Computed values

Task: estimate the r²SCAN result for the (01-1) facet of triclinic CuZn3InS5 in P1, No. 1.
Answer: surface energy 0.41 J/m2

Q: What does r2SCAN+U give for Fe10OF19 in Amm2?
A: The largest atomic moment is 3.95 μB, the magnetisation is 0.03 T and the lead of parallel spins over the best other order is -37 meV per magnetic atom.

Q: What does r²SCAN give for the neutral nitrogen vacancy (VN) in cubic Zr4Zn2N in Fd-3m, No. 227 (N-rich chemical potentials)?
A: The formation energy is 4.62 eV.

Task: estimate the r²SCAN result for rhombohedral PdAlO2 in R-3m, No. 166.
Answer: shear modulus 103 GPa and Young's modulus 265 GPa

Task: estimate the HSE result for tetragonal MgGa2SiN4 in I-42m, No. 121.
Answer: calculated least direct gap 4.38 eV, density 4.71 g/cm³ and energy above competing phases 30 meV/atom

Task: estimate the r²SCAN result for the (0001) facet of trigonal CaLa2Cu2Pb2As4 in P-3m1, No. 164.
Answer: surface energy 0.12 J/m2

Task: estimate the rev-vdW-DF2 result for triclinic Sn15CH64 in P1, No. 1.
Answer: density 2.44 g/cm³ and energy above competing phases 260 meV/atom

Q: What does r²SCAN give for the (100) facet of cubic aluminum fluoride?
A: The surface energy is 1.00 J/m2.

Task: estimate the r2SCAN, against HSE06's band edges result for selenium at an interstitial site (Se_i) in monoclinic ordered CuAlTe0.5S1.5 in C2, No. 5.
Answer: defect's donor level, below the conduction-band bottom 1.85 eV and defect's deepest level, from the nearer band edge 0.53 eV

Task: estimate the evGW0 result for triclinic ordered AgIn0.125Ga0.875TeS in P1, No. 1.
Answer: calculated band gap 1.82 eV

Task: estimate the r²SCAN result for cubic Ta2TcOs in Fm-3m, No. 225.
Answer: magnetic moment 0.00 μB/atom

Q: What does r²SCAN give for triclinic Ba18Sr35CaO54 in P1, No. 1?
A: The magnetic moment is 0.00 μB/atom.